gaseous SnCl2(CO) (name: carbonyldichlorotin) was studied in binary-encounter-Bethe (BEB) theory on Hartree-Fock orbitals with an ωB97M-V threshold (remark: not checked against measurements), where its total ionization cross section at an incident electron energy of 70 eV equals 12.6 Å², its total ionization cross section at an incident electron energy of 100 eV equals 12.1 Å², its total ionization cross section at an incident electron energy of 200 eV equals 9.37 Å², its total ionization cross section at an incident electron energy of 500 eV equals 5.40 Å² and its total ionization cross section at an incident electron energy of 1000 eV equals 3.25 Å².

Within scalar-relativistic CCSD(T), a free pair of neutral bromine and technetium atoms (lowest electronic state found, spin-unrestricted) (remark: unlike r2SCAN's) is found to have a difference between the numbers of majority- and minority-spin electrons at 1.5 Å of 0.00.

Within RPBE-D3//r2SCAN+rVV10, CO adsorbed on amorphous InGaZnO4 with 6.9 OH per nm² (coverage 0.86 per nm², intact) (remark: not checked against measurements; one small patch, and a learned potential made the glass; the surface is metastable, as it has a lower form; at best metastable, as a reacted form is lower in r2SCAN+rVV10; a bond of the surface opens) is found to have a binding energy to the surface (negative if bound) of -0.23 eV.

Within r2SCAN+rVV10, the reaction SiH2Cl2(g) → SiH2Cl* + Cl* (dissociative adsorption; the two halves go to the two atoms of one dimer) at whichever two nearby dimer atoms give the lowest path (bare Si and bare Si) on 2×1-reconstructed clean Si(001) (2.36 nm² cell) (remark: this method missed its lab check on barriers) is found to have an energy barrier measured from the adsorbed state of 0.07 eV, a ΔE$_{TS}$ with reactants at infinite separation as reference of -0.39 eV, a reverse activation energy of 1.93 eV and a maximum uphill energy along the reaction pathway, from any state to any later one of 0.07 eV.

Within rev-vdW-DF2, AlH(acac) adsorbed on Al-terminated θ-CuAl2(001) (acac: acetylacetonate) (remark: the surface itself rearranges) is found to have a shortest Al(adsorbate)–Al(surface) bond length of 2.60 angstrom, a minimum adsorbate–surface O–Al distance of 1.84 angstrom, a minimum adsorbate–surface C–Al distance of 2.10 angstrom, a maximum C-C bond length within the adsorbate of 1.52 angstrom, a maximum Al-O bond length within the adsorbate of 1.89 angstrom and a maximum C-O bond length within the adsorbate of 1.51 angstrom.

Li4Ba3Sb4 (space group Immm) (r2SCAN structure, axes a < b < c) was studied in r2SCAN (remark: without dispersion, so weakly bound layers or chains may lie too far apart; its Fermi surface is small, so slight doping could change this greatly; it has a gap, or nearly one, in some functional, so may be no metal), where its mean Fermi velocity v$_{F}$ equals 2.76 ×10⁵ m/s.

Within r2SCAN with HSE06 band edges, interstitial W in HfO2 (space group Pca21) (remark: a lower state may be missing; spin-orbit coupling matters here, and is left out; less sure for a partly filled d or f shell; the host's gap may be too narrow) is found to have an E(1+/2+) - E$_{VBM}$ of 3.67 eV, an E$_{CBM}$ - E(1+/2+) of 2.42 eV, an E(0/1+) - E$_{VBM}$ of 4.27 eV and an E$_{CBM}$ - E(0/1+) of 1.81 eV.

the gas-phase dissociation GaMe2(vinyl)⁺ → GaMe(vinyl) + CH3⁺ was studied in ωB97M-V//ωB97X-D3(BJ) (remark: not checked against measurements), where its D(0 K) equals 4.36 eV.